With LAK with a full core hole on r²SCAN geometries, we obtain for an O atom (neighbours Ga at 1.83 Å (which has 4 O), Zn at 1.89 Å (4 O), Zn at 2.05 Å (5 O)) in amorphous-phase InGaZnO$_{4}$ (defect-free quenched configuration #6, spectral broadening 1 eV, measured ZnO peak used as the energy calibration standard) (remark: not checked against measurements; a learned potential made the glass) a maximum cross-section σ$_{max}$ of the 1st of 2 O K-edge absorption peaks of 0.92 Mb and an O K-edge absorption cross section at the 2nd of 2 peaks of 0.84 Mb.